DFT results

transition-state theory on ωB97M-V//r2SCAN+rVV10 with a CCSD(T) cluster correction predicts that the reaction O-AlMe2* + H2O + H2O → O-AlMe(OH)* + CH4 + H2O (co-reactant's ligand exchange; following O-H* + AlMe3 → O-AlMe2* + CH4; the grafted Al is bonded to one O and one OH of the surface) on hydroxylated α-cristobalite SiO$_{2}$(101) with 4.9 single silanols per nm² (1.63 nm² cell) (remark: r2SCAN+rVV10 missed its lab check on barriers; other bonds change too) has a log10 of the rate constant in s⁻¹ from the adsorbed state at 100 °C of 3.2, a log10 of the rate constant in s⁻¹ from the adsorbed state at 200 °C of 5.2, a log10 of the rate constant in s⁻¹ from the adsorbed state at 300 °C of 6.6 and a log10 of the rate constant in s⁻¹ from the adsorbed state at 400 °C of 7.5.
transition-state theory on r2SCAN+rVV10 gives the reaction Si-H* + MoCl5 → Si-MoCl4* + HCl (ligand exchange on a hydrogen-ended surface) on H-covered Si(100)-(2×1) at 1 ML (one H per dimer atom) (1.18 nm² cell) (remark: not checked against measurements) a log10 of the rate constant in s⁻¹ from the adsorbed state at 300 °C of 6.7 and a log10 of the rate constant in s⁻¹ from the adsorbed state at 400 °C of 7.6.
transition-state theory on HSE06-D3(BJ)//r2SCAN+rVV10 with a CCSD(T) cluster correction gives the reaction CH3* + H* → CH4(g) (recombinative desorption) at two neighbouring rebonded atoms at a step's foot (Ge-CH3 and Ge-H) on otherwise hydrogen-covered silicon (001)-(2×1) surface with SB steps in the rebonded configuration (4.73 nm² cell) (remark: r2SCAN+rVV10 missed its lab check on barriers; a state with two lone dangling bonds may have a lower, spin-polarized form) a log10[k(400 °C)/s⁻¹] of -7.3, a log10[k(600 °C)/s⁻¹] of -2.6, a log10[k(800 °C)/s⁻¹] of 0.4 and a log10[k(1000 °C)/s⁻¹] of 2.4.